* Si₂Se, neutral point defect Si_Se in a sheet, periodic cell with 24 atoms: SCAN CBM depth below vacuum 4.64 eV
* VAgF₆(100) slab [C2/m, #12], 7.8 Å slab: HSE CBM depth below vacuum 6.41 eV